First-principles data

[HLE16] Cs2SnBrI3 (space group Immm): effective mass of electrons = 0.22 m_e
[optB88-vdW] GaAl3N2As2 (space group P3m1): ΔHf = -0.56 eV atom⁻¹